[ωB97M-V/SMD//B3LYP-D4] the aqueous cleavage of the Si-N bond of Si(SiH3)2(NH2)-NHSiH3 (a cluster model of silicon-rich nitride) by OH⁻, 3 further explicit waters, etchant at 1 mol/L, associative path (remark: this method missed its lab check): relative electronic energy of intermediate 3 (adduct, separated reactants as zero) = -74.8 kJ mol⁻¹, ΔEel(TS4, H transfer) vs. separated reactants = -46.2 kJ mol⁻¹, ΔEel for separated reactants → Int4 (adduct) = -52.0 kJ mol⁻¹, electronic energy of the fifth transition state relative to the separated reactants (2 Si-N bonds break and H transfer) = -44.3 kJ/mol, electronic energy change from the isolated reactants to the product complex = -87.0 kJ mol⁻¹
[ωB97M-V/SMD//B3LYP-D4] Si–Si bond breaking by F⁻ attack on Si(SiH3)F2-SiH3 in water (cluster model for Si), 6 further explicit waters, etchant at 1 mol/L, associative path (remark: this method missed its lab check): electronic energy of the third intermediate, bond-cleaved species carrying a new group on the central atom, measured from the separated reactants = -38.1 kJ mol⁻¹, electronic energy of TS4 relative to separated reactants, 2 H transfers = -22.3 kJ mol⁻¹, electronic energy change from the isolated reactants to the product complex = -188.9 kJ mol⁻¹
[ωB97M-V/SMD//B3LYP-D4] Sn–O bond cleavage in Sn(OH)3-OSn(OH)3 (a cluster model of SnO2) by H3PO4 in aqueous solution, no further explicit waters, etchant at 1 mol/L, a path on which the metal first binds the new group (remark: this method missed its lab check; includes the metal's uptake of water; the metal may hold too few waters; forms with a further bridge, which can be much lower, were left out): electronic energy of INT3 with respect to the isolated reactants, target bond still intact and a new group other than water coordinated to the metal = -99.8 kJ mol⁻¹, ΔE_elec of TS4 (Sn–O cleavage) vs. separated reactants = -74.5 kJ mol⁻¹, electronic energy change from the isolated reactants to the product complex = -75.9 kJ mol⁻¹
[ωB97M-V/SMD//B3LYP-D4] the aqueous cleavage of the Si-N bond of Si(NH2)(OH)2-N(SiH3)2 (a cluster model of silicon nitride) by F⁻ with NH4⁺, 3 further explicit waters, etchant at 1 mol/L, its parts already together, associative path (remark: this method missed its lab check): relative electronic energy of intermediate 3 (adduct, separated reactants as zero) = -53.7 kJ mol⁻¹, ΔE_elec of TS4 (Si–N cleavage) vs. separated reactants = -46.7 kJ mol⁻¹, electronic energy change from the isolated reactants to the product complex = -109.0 kJ mol⁻¹
[ωB97M-V/SMD//B3LYP-D4] Si-O hydrolysis aided by H2NCH2CH2NH2 (aqueous, SiO2 modeled as the cluster Si(OSiH3)3-OH), 3 further explicit waters, etchant at 1 mol/L, associative path (remark: this method missed its lab check): relative electronic energy of intermediate 3 (adduct, separated reactants as zero) = -38.8 kJ mol⁻¹, electronic energy of the fourth transition state relative to the separated reactants (Si-O breaks and H transfer) = -28.1 kJ/mol, electronic energy change from the isolated reactants to the product complex = -62.8 kJ mol⁻¹
[ωB97M-V/SMD//B3LYP-D4] Zr–O bond cleavage in Zr(OH)3-OZr(OH)3 (a cluster model of ZrO2) by HF in aqueous solution, 6 further explicit waters, etchant at 1 mol/L, a path on which the metal first binds the new group (remark: this method missed its lab check; includes the metal's uptake of water; the metal may hold too few waters; forms with a further bridge, which can be much lower, were left out): electronic energy of INT3 with respect to the isolated reactants, target bond still intact and a new group other than water coordinated to the metal = -192.5 kJ mol⁻¹, electronic energy change from the isolated reactants to the product complex = -202.5 kJ mol⁻¹